Relaxed structures from a DFT study of an O vacancy near the interface of amorphous La2O3 on amorphous HfO2

They can include metastable forms and reference structures, such as a clean host or a free molecule. Learned potentials proposed many of the starting structures, and made any amorphous part.

A reaction's end (HHf40La36O133, charge +1), relaxed in r2SCAN:
210
Lattice="11 0 0 0 11 0 0 0 24.8596" pbc="T T T"
La 1.975 9.16 0.1
La 1.206 4.701 0.328
O 4.42 6.171 0.288
Hf 9.674 7.115 0.349
O 8.269 2.169 0.373
O 0.593 7.351 0.862
La 7.61 10.547 0.93
O 0.719 10.828 0.872
La 4.362 1.939 1.11
O 8.869 8.518 1.445
O 0.312 3.02 1.501
La 7.584 4.358 1.471
O 5.912 8.581 1.575
O 9.513 5.62 1.712
O 2.903 8.55 2.062
O 6.015 0.605 2.275
O 3.731 3.8 2.364
La 4.039 6.006 2.844
La 0.761 0.787 2.972
O 3.253 0.833 3.122
O 6.383 5.715 3.053
La 4.566 9.787 3.236
La 0.811 7.96 3.341
O 9.487 0.143 3.39
La 7.706 7.712 3.419
O 8.156 3.471 3.543
La 10.602 4.272 3.686
O 1.588 5.858 3.756
La 7.577 1.226 4.021
O 0.978 2.58 4.535
La 3.466 2.767 4.532
O 9.746 7.832 4.46
O 6.626 9.426 4.515
O 1.115 10.021 4.483
O 4.288 4.939 5.032
O 3.882 8.191 4.988
O 5.78 2.267 5.294
La 6.615 4.513 5.265
La 9.889 10.062 5.692
O 7.343 6.655 5.806
O 10.009 4.356 5.877
O 8.528 0.922 6.204
La 2.668 10.443 6.245
La 2.628 6.385 6.308
O 0.704 7.672 6.486
La 5.702 8.223 6.548
La 9.625 6.558 6.61
O 2.827 1.904 6.727
La 0.486 2.589 6.893
O 5.08 10.453 7.12
O 0.585 10.854 7.197
La 6.601 1.206 7.418
O 1.666 4.543 7.638
O 9.114 8.819 7.65
O 4.361 5.818 7.869
O 3.103 8.652 7.865
O 6.488 3.49 8.025
La 3.932 3.482 8.229
La 0.679 8.812 8.537
O 9.62 6.056 8.942
O 5.955 8.113 9.082
O 0.511 2.365 9.316
La 4.402 9.967 9.383
O 7.43 0.211 9.542
O 4.479 1.374 9.544
La 7.726 4.829 9.568
La 8.103 8.863 9.694
La 0.58 4.915 9.85
La 3.983 6.641 9.931
O 1.7 7.087 10.03
O 2.119 10.318 10.008
La 9.723 0.96 10.171
O 2.949 4.082 10.337
O 10.274 9.625 10.38
O 9.172 3.401 10.549
La 2.155 1.441 10.684
O 5.947 4.074 11.172
La 6.146 1.774 11.252
O 4.001 8.624 11.553
O 7.856 6.021 11.734
La 1.33 8.876 11.77
O 8.371 1.211 12.115
O 0.117 1.34 12.225
O 4.523 5.918 12.306
O 3.89 1.664 12.354
O 0.971 4.594 12.359
O 10.776 7.106 12.381
O 7.726 9.557 12.397
La 3.254 3.946 12.699
La 9.665 3.227 12.847
Hf 6.439 5.159 12.843
La 8.694 7.694 13.168
O 2.075 10.748 13.198
Hf 4.306 7.716 13.291
O 7.259 3.322 13.406
O 2.315 7.395 13.448
Hf 8.039 0.06 13.639
O 6.033 0.782 13.609
Hf 0.818 6.101 13.69
O 6.288 7.197 13.73
Hf 3.89 0.373 13.986
Hf 0.461 0.587 14.133
O 4.412 9.437 14.418
O 9.578 1.448 14.548
O 5.233 4.385 14.474
O 1.307 2.308 14.648
O 10.592 4.644 14.714
O 7.96 5.811 14.85
O 2.394 5.029 14.864
Hf 6.259 2.478 14.958
O 4.167 2.003 15.058
O 10.711 7.458 15.127
O 4.469 7.056 15.48
O 7.683 8.945 15.519
O 7.471 0.811 15.703
Hf 6.595 7.102 15.789
H 0.027 6.898 15.923
O 2.683 10.868 15.885
Hf 1.145 3.739 15.966
O 8.037 3.351 16.121
Hf 4.124 4.915 16.106
Hf 9.708 9.037 16.132
Hf 9.276 5.14 16.235
O 10.946 10.928 16.153
Hf 3.939 9.082 16.395
O 5.092 0.011 16.463
Hf 9.248 1.452 16.721
O 5.422 3.011 16.864
O 2.91 3.454 16.872
O 0.314 5.752 16.89
O 8.746 7.032 17.019
O 10.594 3.021 17.097
Hf 6.797 10.27 17.058
Hf 3.746 1.531 17.157
O 5.933 5.559 17.205
O 2.218 8.371 17.198
O 5.742 8.447 17.232
O 8.803 10.454 17.447
O 3.331 6.045 17.628
Hf 1.437 10.346 17.562
O 10.851 8.947 17.802
O 1.794 1.41 17.966
Hf 7.013 3.633 17.961
O 7.818 1.797 18.225
O 8.697 4.783 18.184
Hf 1.427 6.621 18.335
O 3.463 10.339 18.259
O 10.088 1.074 18.968
O 1.395 4.526 18.969
Hf 4.819 6.254 18.966
O 6.234 10.325 18.993
O 4.603 1.695 19.134
Hf 0.563 2.646 19.154
Hf 8.885 6.52 19.166
O 8.457 8.515 19.175
Hf 9.841 10.031 19.344
O 6.837 6.516 19.609
O 0.915 10.387 19.591
O 10.849 6.949 19.664
O 4.46 4.542 19.818
O 7.018 3.411 19.939
Hf 4.455 10.789 19.947
O 2.707 6.636 20.077
O 4.768 7.94 20.081
Hf 6.675 8.611 20.144
O 9.947 3.25 20.325
Hf 8.414 1.852 20.38
O 1.719 2.606 20.798
Hf 5.227 2.821 20.822
Hf 2.42 4.675 20.819
O 8.501 10.775 20.792
O 3.143 9.643 21.147
O 10.333 9.104 21.234
O 9.055 5.839 21.284
O 5.734 9.946 21.403
O 0.635 5.193 21.491
Hf 1.216 9.939 21.485
O 4.109 1.054 21.649
O 6.683 1.649 21.661
O 7.573 7.934 21.781
Hf 10.809 7.014 21.937
Hf 3.615 7.647 21.858
O 3.701 3.502 22.025
Hf 10.097 4.033 22.281
O 6.097 4.227 22.316
O 9.066 2.189 22.418
O 1.532 8.106 22.428
Hf 7.349 5.931 22.501
O 2.986 5.839 22.574
Hf 8.561 9.557 22.55
O 1.072 0.44 22.685
O 5.379 6.686 22.68
Hf 2.466 2.008 22.823
Hf 5.004 10.712 23.124
O 0.644 3.12 23.35
O 8.384 4.386 23.433
O 9.704 8.081 23.373
Hf 7.243 2.557 23.511
Hf 4.499 4.767 23.628
O 4.116 8.822 23.643
O 10.606 5.736 23.654
O 6.709 9.431 23.824
O 9.078 10.733 23.972
O 3.358 0.579 24.11
O 6.051 0.974 24.221
O 3.067 3.386 24.373
O 7.422 6.625 24.444
La 10.475 1.434 24.584
Hf 5.694 7.747 24.652
O 5.845 3.627 24.777

A reaction's end (HHf40La36O133, charge +1), relaxed in r2SCAN:
210
Lattice="11 0 0 0 11 0 0 0 24.8596" pbc="T T T"
La 1.939 9.277 0.034
O 8.235 2.224 0.348
O 4.421 6.207 0.288
Hf 9.614 7.173 0.298
La 1.136 4.834 0.431
O 0.518 7.512 0.799
La 7.605 10.626 0.917
O 0.686 10.906 0.88
La 4.439 1.981 1.12
La 7.49 4.418 1.401
O 8.825 8.581 1.414
O 0.259 3.019 1.525
O 9.489 5.633 1.619
O 5.883 8.644 1.557
O 2.874 8.64 2.006
O 6.049 0.632 2.344
O 4.398 3.737 2.553
La 4.035 6.055 2.768
O 1.555 5.633 2.884
La 0.774 0.797 2.979
O 6.415 5.884 2.994
O 3.26 0.902 3.155
La 0.857 7.898 3.225
La 4.554 9.816 3.203
O 9.432 0.234 3.413
La 7.749 7.802 3.385
O 8.053 3.493 3.481
La 10.518 4.235 3.567
La 7.55 1.251 4.127
O 9.828 7.74 4.388
O 1.113 9.961 4.412
O 0.99 2.647 4.481
O 6.691 9.51 4.548
La 3.458 2.814 4.568
O 3.934 8.195 4.908
La 6.521 4.64 5.027
O 4.133 5.107 4.984
La 9.906 10.004 5.648
O 5.798 2.471 5.671
O 9.975 4.31 5.82
O 7.367 6.649 5.757
La 2.681 10.358 6.217
O 8.619 0.905 6.276
La 2.781 6.407 6.544
O 0.774 7.552 6.477
La 5.778 8.278 6.49
O 2.721 1.771 6.629
La 9.658 6.502 6.593
La 0.369 2.542 6.815
O 5.1 10.424 7.098
O 0.603 10.707 7.124
La 6.68 1.104 7.529
O 1.669 4.44 7.617
O 9.136 8.763 7.571
O 3.267 8.451 7.789
O 4.499 5.412 7.995
La 3.647 3.265 8.261
La 0.67 8.789 8.528
O 9.667 6.095 8.946
O 5.994 7.912 9.088
O 0.462 2.198 9.208
O 7.507 2.542 9.21
La 4.537 9.87 9.401
O 4.465 1.315 9.472
O 7.104 10.768 9.553
La 7.896 4.774 9.722
La 8.164 8.759 9.687
O 2.227 10.185 9.913
La 0.606 4.899 9.973
La 4.155 6.487 9.99
O 1.827 7.013 10.003
La 9.532 1.14 10.075
O 10.287 9.765 10.255
O 2.793 3.817 10.424
La 2.04 1.286 10.703
O 9.606 3.674 10.74
La 6.079 1.827 11.143
O 5.883 4.19 11.115
O 4.014 8.533 11.555
La 1.429 8.784 11.697
O 7.885 5.938 11.808
O 8.321 1.278 12.065
O 0.115 1.354 12.264
O 3.828 1.593 12.319
O 4.385 5.863 12.398
O 10.826 7.167 12.372
O 7.801 9.57 12.406
O 0.975 4.715 12.486
La 3.111 3.85 12.82
Hf 6.358 5.147 12.847
La 9.708 3.267 12.964
La 8.688 7.657 13.156
O 2.062 10.707 13.177
Hf 4.261 7.688 13.333
O 7.22 3.342 13.377
Hf 8 0.105 13.589
O 6.037 0.788 13.578
O 2.258 7.54 13.603
O 6.253 7.19 13.693
Hf 0.771 6.225 13.853
Hf 3.911 0.365 13.962
H 9.805 9.83 14.132
Hf 0.543 0.651 14.161
O 4.447 9.441 14.412
O 9.591 1.352 14.544
O 5.228 4.398 14.505
O 1.32 2.372 14.64
O 10.606 4.627 14.765
Hf 6.262 2.496 14.949
O 2.388 5.08 14.922
O 7.918 5.859 14.901
O 4.171 2.017 15.017
O 10.365 7.351 15.028
O 4.465 7.076 15.495
O 7.686 8.959 15.488
O 7.459 0.823 15.68
Hf 6.558 7.14 15.772
O 2.687 10.906 15.851
O 8.09 3.352 16.087
Hf 1.135 3.797 16.055
Hf 4.124 4.932 16.13
O 10.985 10.807 16.083
Hf 9.364 5.374 16.215
Hf 9.724 8.884 16.172
O 5.099 0.032 16.445
Hf 3.947 9.119 16.389
Hf 9.233 1.465 16.716
O 5.442 3.028 16.853
O 2.932 3.456 16.879
O 0.378 5.7 16.912
Hf 6.815 10.293 17.04
Hf 3.746 1.538 17.142
O 10.635 2.945 17.126
O 8.74 7.169 17.1
O 5.924 5.593 17.223
O 2.216 8.399 17.17
O 5.747 8.482 17.223
O 8.821 10.453 17.434
Hf 1.431 10.348 17.544
O 3.316 6.072 17.637
O 10.855 8.9 17.835
Hf 7.063 3.68 17.886
O 1.798 1.405 17.955
O 8.727 4.871 18.116
O 7.813 1.814 18.197
O 3.465 10.355 18.23
Hf 1.404 6.673 18.311
O 10.06 1.094 18.994
O 1.396 4.508 18.977
Hf 4.8 6.269 18.979
O 6.227 10.354 18.977
O 4.576 1.718 19.12
Hf 0.561 2.639 19.17
Hf 8.864 6.54 19.223
O 8.447 8.536 19.225
Hf 9.82 10.056 19.342
O 0.898 10.421 19.565
O 6.813 6.529 19.652
O 10.835 6.957 19.673
O 4.409 4.567 19.834
O 6.995 3.439 19.875
Hf 4.443 10.822 19.931
O 2.679 6.663 20.072
O 4.741 7.975 20.06
Hf 6.648 8.645 20.141
O 9.932 3.294 20.31
Hf 8.402 1.893 20.351
O 1.702 2.613 20.828
Hf 5.207 2.859 20.799
Hf 2.394 4.694 20.816
O 8.482 10.815 20.783
O 3.122 9.678 21.117
O 10.327 9.149 21.224
O 9.038 5.878 21.288
O 5.715 9.985 21.391
O 0.614 5.225 21.488
Hf 1.202 9.991 21.465
O 4.097 1.088 21.641
O 6.668 1.691 21.636
Hf 3.588 7.685 21.837
O 7.54 7.979 21.787
Hf 10.807 7.055 21.931
O 3.679 3.524 22.051
Hf 10.09 4.072 22.28
O 6.071 4.28 22.263
O 9.053 2.231 22.398
O 1.517 8.162 22.42
Hf 7.314 5.972 22.472
Hf 8.537 9.61 22.535
O 2.961 5.882 22.56
O 1.073 0.458 22.711
O 5.347 6.737 22.672
Hf 2.434 2.065 22.864
Hf 4.984 10.765 23.109
O 9.67 8.123 23.336
O 0.628 3.156 23.352
O 8.357 4.431 23.413
Hf 7.232 2.601 23.468
Hf 4.459 4.811 23.609
O 10.586 5.793 23.647
O 4.097 8.877 23.623
O 6.695 9.484 23.814
O 9.073 10.775 23.959
O 3.35 0.628 24.116
O 6.044 1.014 24.219
O 7.393 6.671 24.424
O 3.043 3.475 24.454
La 10.446 1.505 24.588
Hf 5.676 7.81 24.626
O 5.831 3.662 24.701

A reaction's end (HHf40La36O133, charge +1), relaxed in r2SCAN:
210
Lattice="11 0 0 0 11 0 0 0 24.8596" pbc="T T T"
La 1.954 9.284 0.043
O 4.414 6.198 0.293
Hf 9.616 7.174 0.306
O 8.233 2.206 0.357
La 1.145 4.826 0.412
O 0.52 7.521 0.79
La 7.589 10.616 0.907
O 0.683 10.891 0.907
La 4.441 1.972 1.12
La 7.495 4.417 1.405
O 8.836 8.584 1.429
O 0.266 3.026 1.523
O 9.487 5.642 1.633
O 5.878 8.646 1.558
O 2.878 8.644 2.023
O 6.065 0.636 2.36
O 4.368 3.751 2.533
La 4.029 6.06 2.768
O 1.548 5.673 2.907
La 0.793 0.808 2.997
O 6.421 5.891 3.001
O 3.276 0.905 3.15
La 0.838 7.934 3.21
La 4.563 9.821 3.228
La 7.758 7.814 3.404
O 9.472 0.253 3.484
O 8.062 3.502 3.492
La 10.538 4.262 3.558
La 7.572 1.258 4.134
O 9.835 7.775 4.417
O 1.13 9.983 4.445
O 1.022 2.675 4.473
La 3.483 2.824 4.56
O 6.692 9.514 4.564
La 6.537 4.665 5.033
O 4.15 5.117 4.984
O 3.932 8.224 4.954
O 5.795 2.489 5.643
La 9.924 10.026 5.701
O 10.028 4.359 5.813
O 7.389 6.667 5.774
O 8.585 0.907 6.332
La 2.679 10.357 6.255
La 2.784 6.457 6.533
O 0.781 7.626 6.532
La 5.792 8.273 6.534
O 2.753 1.805 6.642
La 9.678 6.537 6.619
La 0.431 2.61 6.795
O 5.079 10.421 7.108
O 0.611 10.749 7.176
La 6.603 1.134 7.5
O 1.724 4.483 7.592
O 9.171 8.789 7.649
O 3.291 8.443 7.848
O 4.547 5.49 7.977
La 3.703 3.346 8.233
La 0.655 8.821 8.595
O 9.697 6.07 8.955
O 7.479 2.607 9.143
O 6.026 7.965 9.113
O 0.485 2.286 9.199
La 4.551 9.873 9.43
O 4.443 1.343 9.458
O 7.07 10.842 9.562
La 7.878 4.83 9.737
La 8.156 8.857 9.774
La 9.459 1.285 9.866
O 2.24 10.195 9.94
La 0.601 4.922 9.996
La 4.112 6.524 9.995
O 1.8 7.037 10.029
O 10.277 9.944 10.297
O 2.846 3.892 10.39
La 2.127 1.32 10.589
O 9.58 3.649 10.748
La 6.113 1.816 11.154
O 5.925 4.156 11.155
O 4.008 8.534 11.572
O 7.867 5.991 11.791
La 1.414 8.827 11.781
H 10.669 0.32 11.968
O 8.407 1.241 12.024
O 0.129 1.155 12.193
O 3.859 1.588 12.283
O 4.42 5.854 12.385
O 10.825 7.135 12.368
O 7.783 9.559 12.384
O 0.979 4.663 12.474
La 3.154 3.849 12.802
Hf 6.4 5.148 12.875
La 9.752 3.179 12.983
La 8.704 7.681 13.193
O 2.108 10.714 13.195
Hf 4.263 7.664 13.338
O 7.271 3.322 13.385
Hf 8.081 0.084 13.577
O 6.066 0.784 13.563
O 2.253 7.5 13.606
O 6.25 7.191 13.713
Hf 0.755 6.191 13.84
Hf 3.955 0.361 13.936
Hf 0.634 0.46 14.4
O 4.413 9.416 14.412
O 1.246 2.353 14.537
O 5.237 4.371 14.5
O 9.662 1.299 14.555
O 10.585 4.59 14.741
Hf 6.283 2.475 14.938
O 2.387 5.041 14.901
O 7.885 5.809 14.874
O 4.158 2.007 14.999
O 10.316 7.234 15.076
O 4.447 7.043 15.498
O 7.653 8.935 15.5
O 7.472 0.793 15.666
Hf 6.556 7.108 15.784
O 2.563 10.906 15.813
Hf 1.112 3.739 15.987
O 8.085 3.311 16.081
Hf 4.11 4.891 16.126
Hf 9.357 5.374 16.187
Hf 9.692 8.852 16.187
O 10.944 10.88 16.26
O 5.05 0.002 16.393
Hf 3.923 9.068 16.374
Hf 9.246 1.413 16.725
O 5.432 2.994 16.849
O 2.897 3.412 16.858
O 0.376 5.633 16.912
Hf 6.785 10.271 17.008
Hf 3.74 1.522 17.144
O 10.665 2.881 17.127
O 8.656 7.132 17.088
O 5.908 5.556 17.227
O 2.201 8.358 17.174
O 5.711 8.458 17.218
O 8.78 10.403 17.458
O 3.307 6.022 17.639
Hf 1.437 10.3 17.614
Hf 7.068 3.647 17.875
O 10.847 8.869 17.851
O 1.828 1.366 18.019
O 8.734 4.838 18.096
O 7.815 1.785 18.201
O 3.474 10.317 18.206
Hf 1.391 6.604 18.314
O 10.051 1.065 19.023
O 1.397 4.484 19.003
Hf 4.791 6.237 18.979
O 6.212 10.32 18.958
O 4.579 1.687 19.115
Hf 0.563 2.613 19.17
Hf 8.85 6.493 19.223
O 8.451 8.49 19.244
Hf 9.806 10.022 19.348
O 0.886 10.397 19.596
O 6.804 6.499 19.654
O 10.823 6.911 19.673
O 4.402 4.538 19.841
O 6.993 3.413 19.871
Hf 4.436 10.791 19.927
O 2.676 6.634 20.08
O 4.738 7.944 20.065
Hf 6.644 8.62 20.134
Hf 8.402 1.869 20.348
O 9.929 3.275 20.316
O 1.696 2.592 20.846
Hf 5.208 2.833 20.797
Hf 2.393 4.668 20.832
O 8.462 10.783 20.786
O 3.107 9.649 21.108
O 10.32 9.121 21.233
O 9.028 5.853 21.295
O 5.706 9.966 21.382
O 0.611 5.202 21.503
Hf 1.192 9.964 21.491
O 4.089 1.061 21.636
O 6.664 1.67 21.645
Hf 3.58 7.66 21.836
O 7.52 7.959 21.792
Hf 10.798 7.029 21.932
O 3.688 3.498 22.061
Hf 10.085 4.048 22.285
O 6.077 4.26 22.268
O 9.05 2.209 22.406
O 1.51 8.136 22.433
Hf 7.312 5.957 22.485
Hf 8.525 9.588 22.536
O 2.956 5.859 22.573
O 1.074 0.43 22.741
O 5.34 6.713 22.683
Hf 2.431 2.046 22.868
Hf 4.986 10.753 23.104
O 9.648 8.09 23.332
O 0.625 3.136 23.362
O 8.357 4.414 23.427
Hf 7.232 2.588 23.471
Hf 4.463 4.793 23.611
O 4.096 8.865 23.619
O 10.584 5.775 23.658
O 6.689 9.473 23.813
O 9.078 10.749 23.962
O 3.356 0.611 24.122
O 6.043 1 24.223
O 7.385 6.658 24.438
O 3.042 3.457 24.455
La 10.443 1.486 24.601
Hf 5.668 7.797 24.632
O 5.834 3.652 24.71

A reaction's end (HHf40La36O133, charge +1), relaxed in HSE06:
210
Lattice="11 0 0 0 11 0 0 0 24.8596" pbc="T T T"
La 1.947 9.288 0.053
O 8.243 2.228 0.346
O 4.421 6.212 0.287
Hf 9.615 7.189 0.301
La 1.116 4.81 0.43
O 0.507 7.558 0.807
La 7.574 10.614 0.894
O 0.714 10.932 0.884
La 4.454 1.976 1.12
La 7.537 4.413 1.395
O 8.806 8.587 1.416
O 0.245 3.016 1.519
O 5.884 8.672 1.532
O 9.498 5.652 1.623
O 2.867 8.643 2.01
O 6.064 0.639 2.343
O 4.327 3.72 2.546
La 4.013 5.997 2.745
O 1.536 5.636 2.853
La 0.805 0.789 2.99
O 6.403 5.867 2.962
O 3.289 0.878 3.186
La 0.848 7.895 3.21
La 4.569 9.801 3.191
La 7.754 7.776 3.372
O 9.492 0.288 3.481
O 8.065 3.51 3.481
La 10.556 4.216 3.568
La 7.575 1.276 4.113
O 9.824 7.77 4.388
O 1.111 9.943 4.396
O 1.039 2.646 4.471
O 6.67 9.45 4.508
La 3.49 2.787 4.582
O 3.926 8.254 4.946
La 6.508 4.658 4.994
O 4.123 5.112 4.97
O 5.838 2.486 5.641
La 9.911 10.004 5.634
O 7.359 6.637 5.745
O 10.053 4.314 5.802
La 2.687 10.345 6.188
O 8.523 0.827 6.256
O 0.772 7.494 6.508
La 5.78 8.304 6.457
O 2.748 1.796 6.645
La 2.783 6.413 6.561
La 9.657 6.492 6.588
La 0.433 2.575 6.817
O 5.103 10.434 7.088
O 0.619 10.688 7.09
La 6.655 1.13 7.524
O 1.683 4.431 7.644
O 9.174 8.735 7.576
O 3.231 8.488 7.777
O 4.458 5.424 8.022
La 3.64 3.279 8.302
La 0.661 8.813 8.512
O 9.666 5.995 8.906
O 5.964 7.954 9.072
O 0.448 2.175 9.2
O 7.518 2.537 9.216
La 4.511 9.892 9.367
O 4.467 1.318 9.478
O 7.099 10.785 9.538
La 8.145 8.807 9.657
La 7.921 4.747 9.752
O 2.216 10.189 9.928
La 0.605 4.891 9.967
La 4.155 6.537 9.985
O 1.825 7.016 10.005
La 9.524 1.152 10.079
O 10.265 9.776 10.216
O 2.757 3.772 10.435
La 2.016 1.278 10.718
O 9.624 3.664 10.764
La 6.072 1.818 11.141
O 5.887 4.16 11.13
O 4.009 8.537 11.551
La 1.437 8.766 11.681
O 7.877 5.937 11.816
O 8.305 1.281 12.063
O 0.093 1.331 12.256
O 3.807 1.607 12.325
O 4.392 5.869 12.369
O 10.812 7.196 12.389
O 7.81 9.561 12.411
O 0.974 4.728 12.475
La 3.111 3.868 12.794
Hf 6.354 5.136 12.844
La 9.711 3.242 12.973
La 8.675 7.651 13.169
O 2.053 10.698 13.173
Hf 4.257 7.687 13.326
O 7.237 3.351 13.399
Hf 7.989 0.104 13.581
O 6.028 0.795 13.564
O 2.257 7.527 13.578
O 6.245 7.181 13.693
Hf 0.764 6.224 13.84
Hf 3.9 0.367 13.955
Hf 0.526 0.626 14.149
H 9.796 9.815 14.126
O 4.431 9.44 14.407
O 9.581 1.335 14.545
O 5.21 4.384 14.489
O 1.3 2.351 14.615
O 10.596 4.626 14.753
O 2.382 5.064 14.904
O 7.911 5.876 14.93
O 4.177 1.998 15.031
Hf 6.26 2.495 14.95
O 10.343 7.327 15.044
O 4.451 7.069 15.482
O 7.689 8.944 15.502
O 7.444 0.807 15.672
Hf 6.532 7.138 15.768
O 2.691 10.902 15.86
Hf 1.126 3.777 16.021
O 8.076 3.317 16.094
Hf 4.111 4.922 16.121
O 0.002 10.761 16.057
Hf 9.393 5.434 16.213
Hf 9.731 8.899 16.18
Hf 3.932 9.128 16.389
O 5.095 0.018 16.459
Hf 9.206 1.484 16.721
O 5.434 3.039 16.849
O 2.916 3.447 16.861
O 0.403 5.681 16.905
Hf 6.812 10.279 17.034
Hf 3.745 1.532 17.141
O 10.646 2.929 17.123
O 8.784 7.195 17.134
O 5.912 5.593 17.218
O 2.212 8.398 17.188
O 5.732 8.479 17.207
O 8.818 10.461 17.428
O 3.322 6.059 17.638
Hf 1.428 10.349 17.555
Hf 7.064 3.689 17.877
O 10.848 8.932 17.852
O 1.799 1.401 17.962
O 8.72 4.891 18.091
O 7.805 1.822 18.205
O 3.458 10.357 18.232
Hf 1.417 6.643 18.323
O 10.05 1.104 18.993
O 1.398 4.509 18.995
Hf 4.797 6.262 18.983
O 6.221 10.331 18.974
O 4.579 1.712 19.124
Hf 0.56 2.639 19.169
Hf 8.868 6.548 19.223
O 8.45 8.543 19.25
Hf 9.817 10.067 19.347
O 6.814 6.539 19.637
O 0.887 10.443 19.579
O 10.841 6.952 19.673
O 4.407 4.566 19.845
O 6.989 3.445 19.869
Hf 4.442 10.821 19.93
O 2.687 6.654 20.072
O 4.744 7.958 20.075
Hf 6.645 8.64 20.149
O 9.936 3.294 20.318
Hf 8.401 1.902 20.356
O 1.699 2.621 20.836
Hf 5.21 2.861 20.799
Hf 2.398 4.69 20.827
O 8.49 10.828 20.797
O 3.119 9.672 21.107
O 10.332 9.155 21.231
O 9.043 5.883 21.298
O 5.708 9.986 21.387
O 0.618 5.226 21.505
Hf 1.205 9.994 21.469
O 4.097 1.084 21.641
O 6.67 1.704 21.639
Hf 3.586 7.687 21.841
O 7.54 7.981 21.794
Hf 10.81 7.053 21.935
O 3.685 3.518 22.059
Hf 10.094 4.072 22.287
O 6.074 4.278 22.281
O 9.048 2.242 22.401
O 1.521 8.166 22.421
Hf 7.319 5.976 22.485
Hf 8.545 9.611 22.536
O 2.975 5.879 22.556
O 1.087 0.454 22.722
O 5.352 6.736 22.683
Hf 2.436 2.065 22.87
Hf 4.986 10.771 23.106
O 9.671 8.118 23.332
O 0.619 3.146 23.37
O 8.36 4.436 23.42
Hf 7.233 2.611 23.473
Hf 4.46 4.807 23.618
O 4.093 8.883 23.621
O 10.592 5.796 23.659
O 6.689 9.493 23.807
O 9.074 10.767 23.968
O 3.367 0.64 24.125
O 6.048 1.019 24.219
O 7.394 6.675 24.428
O 3.041 3.479 24.458
La 10.444 1.493 24.596
Hf 5.672 7.809 24.62
O 5.838 3.667 24.725
